Computed values

[DFT (r2SCAN)] Sr4CaRu3O12 in Im-3m: volume = 13.0 Å³/atom
[r2SCAN+U] Ni2Se3O8 in C2/c: volume = 14.0 Å³/atom